Calculated properties

Crystal  Case  Method  Remark  Result
amorphous In-Ga-Zn-O (In:Ga:Zn = 1:1:2)  Zn atom (bonded to 4 O at 1.95 to 2.07 Å), defect-free, quenched sample 8  r²SCAN  such values missed their lab check; a learned potential made the glass  nuclear quadrupole coupling constant C_Q of ⁶⁷Zn -20.2 MHz; asymmetry parameter η of the electric field gradient tensor 0.16
a-InGaO (In:Ga = 1:5)  O atom (bonded to 3 Ga; 3.85 Å from the defect) at interstitial H (charge -1; as a hydroxyl; nearest metals Ga at 2.3 Å, Ga at 2.5 Å, Ga at 2.6 Å, Ga at 2.7 Å and Ga at 2.7 Å)  r²SCAN  not checked against measurements; a learned potential made the glass; metals trap two of the electrons, and in HSE06 such forms are almost never as stable as charge +1; includes a lasting rearrangement of the glass; without the cell's charged background, about 0.2 eV higher per unit of positive charge; with the core hole its sign may differ  ΔE_B(O 1s, initial state) with respect to the pristine-film O average -0.48 eV; initial-state O 1s core-level binding energy shift relative to the same atom in the defect-free structure -0.53 eV